C on O's site with added H near the interface of amorphous SiO2 on amorphous InGaZnO4, 1.2 Å into the amorphous SiO2 from interface 1 / TASK (remark: one site in one model; the same calculation in HSE06 missed its lab check) / thermodynamic transition level ε(0/-1) relative to the valence band maximum of amorphous InGaZnO$_{4}$: 1.68 eV